DFT results

Crystal & Symmetry & Case & Theory & Remark & Result \\
\hline
Mo6Ge2P & P-62m, hexagonal & - & PET-OMat-S (machine-learned potential) & - & shear modulus (Hill average) 85.05 GPa; Young's modulus (Hill average) 226.3 GPa; elastic constant C11 322.3 GPa; elastic constant C12 199.4 GPa; elastic constant C13 157.0 GPa; elastic constant C33 331.0 GPa \\
LaNiO2 & P4/mmm & -2.4% biaxial strain in the (001) plane & LDA+U & doubtful; without LO-TO splitting & highest zone-center phonon 651 cm⁻¹ \\
ZrSi4C5 & I-4, tetragonal & - & r2SCAN meta-GGA & without LO-TO splitting & highest zone-center phonon 810 cm⁻¹ \\
Mg2PbSiAs4 & I-4, tetragonal & - & DFT (PBEsol) & - & elastic constant C13 44.20 GPa; elastic constant C33 65.60 GPa; elastic constant C44 31.22 GPa; Poisson's ratio (Hill average) 0.318; longitudinal speed of sound in a polycrystal 4.198 km/s; transverse speed of sound in a polycrystal 2.167 km/s \\
Sc2SbP & P63/mmc, hexagonal & - & DFT (PBEsol) & - & lowest optical phonon at the zone centre (negative if imaginary) 78.47 cm⁻¹; resistivity from phonons at 300 K (in the basal plane) 28.41 μΩ cm; resistivity from phonons at 300 K (along c) 134.3 μΩ cm; electron-phonon coupling constant λ 0.351; electrons' mean free path at 300 K 5.490 nm \\
KAgZn3S4 & Cm, monoclinic & - & r2SCAN meta-GGA & - & formation energy -0.88 eV per atom \\
Sr2SnS3Se & Ama2, orthorhombic & - & DFT (PBEsol) & - & hole mass (harmonic mean over directions) 1.752 m_e; shear modulus (Hill average) 14.13 GPa; Young's modulus (Hill average) 36.88 GPa; Poisson's ratio (Hill average) 0.305; longitudinal speed of sound in a polycrystal 3.505 km/s \\
Pt5GaP & P4/mmm, tetragonal & uniaxial strain ∥ [110]: -1.5% & r2SCAN meta-GGA & - & volume 15.0 Å³ per atom \\
ZnAsS3 & C2/m & on the lattice of ZnPS3 & HSE06+D3(BJ) & - & computed band gap 2.60 eV \\
Ca3Hf2ZrO9 & Cmmm, orthorhombic & - & SevenNet-l3i5 (machine-learned potential) & without LO-TO splitting & highest zone-center phonon 828 cm⁻¹ \\
InAl3AsSb3 & Cm, monoclinic & - & QSGW & - & computed smallest direct gap 1.400 eV \\
SrPt2B2C & I4/mmm, tetragonal & - & r2SCAN meta-GGA & - & volume 13.4 Å³ per atom \\